CsSeCN in P4mm; r2SCAN+rVV10; lowest optical vibration at Γ 63 cm⁻¹; highest vibration at Γ, with the longitudinal shift 2101 cm⁻¹
CsLiTiSe3 in Cmc21; r2SCAN+rVV10; lowest optical vibration at Γ 36 cm⁻¹; highest vibration at Γ, with the longitudinal shift 456 cm⁻¹